Simulation summary

* LiEuAs (Pnma): r2SCAN density 5.91 g/cm³, cohesive energy 3.42 eV/atom, states at Fermi level 0.13 per eV per atom
* LiYBe₂F₈ (I4̄m2): the Bethe-Salpeter equation (on r2SCAN's bands) binding energy of the lowest singlet exciton by the Bethe-Salpeter equation 2.711 eV, height of the first bright exciton above the lowest singlet 154 meV, total oscillator strength of the first bright exciton 0.28 per nm³, height of the lowest singlet exciton above the lowest triplet 182.0 meV
* LiPt₄Zn₃ (Pmmm): r2SCAN volume 13.9 Å³ per atom
* GaTeCl (Pnnm): r2SCAN+rVV10 formation energy -0.88 eV per atom
* MgMnF₄ (I4₁md): r2SCAN+U formation energy -3.39 eV per atom
* LiMgMn₂S₄ (Imma): r2SCAN (remark: the magnetic order is undecided) largest atomic moment 4.28 μB, magnetisation 0.00 T, size of the spin polarisation at Fermi level 0.0 %, lead of parallel spins over the best other order -12 meV per magnetic atom
* Fe₂In₂Cr₇S₁₆ (R3m): r2SCAN calculated least direct gap 0.48 eV
* Ba₂Mn₃CoAs₄ (C2/c): r2SCAN density 5.82 g/cm³, energy above competing phases 39 meV/atom, cohesive energy 3.86 eV/atom, states at Fermi level 0.05 per eV per atom
* Y₄Pt₇Ga₆ (Im3̄m): r2SCAN volume 17.9 Å³ per atom
* RbGaF4 (Pmmn): r2SCAN formation energy -3.02 eV per atom
* NaLiO (C2/m): r2SCAN formation energy -1.57 eV per atom
* RhSn (P63/mmc): r2SCAN bulk modulus 147 GPa